Computed values

A hydroxyl's O at an O vacancy holding two H (charge +2) in amorphous multicomponent oxide with In, Ga and Zn cations in a mole ratio of 3:1:1 was studied in LAK on r2SCAN geometries (remark: such values missed their lab check; a learned potential made the glass; some sites include a lasting rearrangement of the glass), where its mean abs(C_Q) of ¹⁷O over 8 sites equals 5.53 MHz, its 8-site minimum of the magnitude of C_Q = eQV_zz/h for O-17 equals 3.91 MHz, its ¹⁷O C_Q magnitude (max of 8 sites) equals 6.36 MHz and its site-to-site variation in the absolute ¹⁷O quadrupole coupling constant C_Q (1σ, 8 sites) equals 0.81 MHz.
Within HSE06 on r2SCAN geometries, a hydroxyl's O at interstitial H (charge +1) in amorphous gallium-zinc oxide (2:1 Ga:Zn) (remark: such values missed their lab check; a learned potential made the glass; some sites include a lasting rearrangement of the glass) is found to have an unsigned ¹⁷O QCC (C_Q), avg. of the 8 O(1 Ga, 2 Zn) sites of 5.17 MHz.
A hydroxyl's O at interstitial H (charge -1; with two electrons trapped on metals) in amorphous multicomponent oxide with In, Ga and Zn cations in a mole ratio of 2:1:3 was studied in LAK on r2SCAN geometries (remark: such values missed their lab check; a learned potential made the glass; most sites may ionize in a larger cell; some sites aren't minima in HSE06; most sites include a lasting rearrangement of the glass; most sites are probably less stable than at charge +1), where its mean abs(C_Q) of ¹⁷O over 29 sites equals 5.21 MHz, its 29-site minimum of the magnitude of C_Q = eQV_zz/h for O-17 equals 1.58 MHz, its ¹⁷O C_Q magnitude (max of 29 sites) equals 7.89 MHz, its site-to-site variation in the absolute ¹⁷O quadrupole coupling constant C_Q (1σ, 29 sites) equals 1.47 MHz, its unsigned ¹⁷O QCC (C_Q), avg. of the 5 O(2 In, 1 Zn) sites equals 4.52 MHz and its unsigned ¹⁷O QCC (C_Q), avg. of the 6 O(1 In, 2 Zn) sites equals 5.90 MHz.
The O atom (of those within 4 Å) whose 1s level changes most at an O vacancy holding one H (charge -1; with two electrons trapped on metals) in amorphous gallium-zinc oxide (1:2 Ga:Zn) was studied in HSE06 on r2SCAN geometries (remark: such values missed their lab check; a learned potential made the glass; some sites may ionize in a larger cell; some sites include a lasting rearrangement of the glass; most sites are probably less stable than at charge +1), where its ¹⁷O quadrupole coupling constant magnitude C_Q averaged over the 6 sites where the ¹⁷O bonds to 4 Zn equals 1.94 MHz.
Within LAK on r2SCAN geometries, the O atom (of those within 4 Å) whose 1s level changes most at an O vacancy (charge +2) in amorphous In-Ga-Zn oxide (In:Ga:Zn = 4:2:3) (remark: such values missed their lab check; a learned potential made the glass; some sites aren't minima in HSE06; some sites include a lasting rearrangement of the glass) is found to have a mean abs(C_Q) of ¹⁷O over 24 sites of 3.20 MHz, a 24-site minimum of the magnitude of C_Q = eQV_zz/h for O-17 of 1.27 MHz, a ¹⁷O C_Q magnitude (max of 24 sites) of 5.49 MHz, a site-to-site variation in the absolute ¹⁷O quadrupole coupling constant C_Q (1σ, 24 sites) of 1.29 MHz, a mean absolute value of C_Q(O-17) over the 5 sites bonded to 2 In, 1 Ga plus 1 Zn of 2.07 MHz and a ¹⁷O quadrupole coupling constant magnitude C_Q averaged over the 3 sites where the ¹⁷O bonds to 3 In of 4.84 MHz.
Within LAK on r2SCAN geometries, the O atom (of those within 4 Å) whose 1s level changes most at an O vacancy holding one H (charge +1) in amorphous indium-zinc oxide (1:2 In:Zn) (remark: such values missed their lab check; a learned potential made the glass; some sites include a lasting rearrangement of the glass) is found to have a mean abs(C_Q) of ¹⁷O over 21 sites of 2.90 MHz, a 21-site minimum of the magnitude of C_Q = eQV_zz/h for O-17 of 1.18 MHz, a ¹⁷O C_Q magnitude (max of 21 sites) of 5.23 MHz, a site-to-site variation in the absolute ¹⁷O quadrupole coupling constant C_Q (1σ, 21 sites) of 1.33 MHz, an unsigned ¹⁷O QCC (C_Q), avg. of the 4 O(2 In, 1 Zn) sites of 4.57 MHz and an unsigned ¹⁷O QCC (C_Q), avg. of the 7 O(2 In, 2 Zn) sites of 2.07 MHz.
Within LAK on r2SCAN geometries, the O atom (of those within 4 Å) whose 1s level changes most at interstitial H (charge -1) in amorphous In-Ga-Zn oxide (In:Ga:Zn = 5:1:3) (remark: such values missed their lab check; a learned potential made the glass; some sites include a lasting rearrangement of the glass; most sites probably have a lower form) is found to have an unsigned ¹⁷O QCC (C_Q), avg. of the 3 O(3 In, 1 Zn) sites of 2.05 MHz and a mean absolute value of C_Q(O-17) over the 3 sites bonded to 1 In, 1 Ga plus 2 Zn of 2.25 MHz.
Within r2SCAN, the O atom (of those within 4 Å) whose 1s level changes most at an O vacancy (charge 0) in amorphous multicomponent oxide with In, Ga and Zn cations in a mole ratio of 3:1:2 (remark: such values missed their lab check; a learned potential made the glass; some sites may ionize in a larger cell; some sites include a lasting rearrangement of the glass) is found to have a mean abs(C_Q) of ¹⁷O over 24 sites of 3.17 MHz, a 24-site minimum of the magnitude of C_Q = eQV_zz/h for O-17 of 0.30 MHz, a ¹⁷O C_Q magnitude (max of 24 sites) of 6.06 MHz, a site-to-site variation in the absolute ¹⁷O quadrupole coupling constant C_Q (1σ, 24 sites) of 1.27 MHz, an unsigned ¹⁷O QCC (C_Q), avg. of the 5 O(3 In, 1 Zn) sites of 1.92 MHz and a mean absolute value of C_Q(O-17) over the 5 sites bonded to 1 In, 1 Ga plus 2 Zn of 3.35 MHz.
The O atom (of those within 4 Å) whose 1s level changes most at an O vacancy (charge +2) in amorphous indium-gallium oxide (1:5 In:Ga) was studied in HSE06 on r2SCAN geometries (remark: such values missed their lab check; a learned potential made the glass; some sites aren't minima in HSE06; most sites include a lasting rearrangement of the glass), where its unsigned ¹⁷O QCC (C_Q), avg. of the 4 O(2 In, 2 Ga) sites equals 3.92 MHz and its unsigned ¹⁷O QCC (C_Q), avg. of the 6 O(1 In, 2 Ga) sites equals 6.17 MHz.
Within LAK on r2SCAN geometries, the O atom (of those within 4 Å) whose 1s level changes most at an O vacancy holding one H (charge -1; with two electrons trapped on metals) in amorphous multicomponent oxide with In, Ga and Zn cations in a mole ratio of 3:2:1 (remark: such values missed their lab check; a learned potential made the glass; most sites may ionize in a larger cell; some sites include a lasting rearrangement of the glass; most sites are probably less stable than at charge +1) is found to have a ¹⁷O quadrupole coupling constant magnitude C_Q averaged over the 4 sites where the ¹⁷O bonds to 3 In of 4.64 MHz, an unsigned ¹⁷O QCC (C_Q), avg. of the 3 O(3 In, 1 Zn) sites of 2.68 MHz and a mean absolute value of C_Q(O-17) over the 5 sites bonded to 1 In, 1 Ga plus 1 Zn of 4.47 MHz.
A hydroxyl's O at an O vacancy holding two H (charge +2) in amorphous indium-gallium oxide (3:1 In:Ga) was studied in HSE06 on r2SCAN geometries (remark: such values missed their lab check; a learned potential made the glass; some sites include a lasting rearrangement of the glass), where its mean abs(C_Q) of ¹⁷O over 8 sites equals 5.11 MHz, its 8-site minimum of the magnitude of C_Q = eQV_zz/h for O-17 equals 3.67 MHz, its ¹⁷O C_Q magnitude (max of 8 sites) equals 6.21 MHz, its site-to-site variation in the absolute ¹⁷O quadrupole coupling constant C_Q (1σ, 8 sites) equals 0.89 MHz, its unsigned ¹⁷O QCC (C_Q), avg. of the 4 O(2 In, 1 Ga) sites equals 5.25 MHz and its ¹⁷O quadrupole coupling constant magnitude C_Q averaged over the 3 sites where the ¹⁷O bonds to 3 In equals 4.80 MHz.